At the non-SCC DFTB (tight binding) level, silicon dioxide (space group P6_322) (-1.6% uniaxial strain parallel to [11-20]) shows an energy relative to the unstrained cell of 0.744 meV/atom and a uniaxial stress, positive in tension of -1.046 GPa.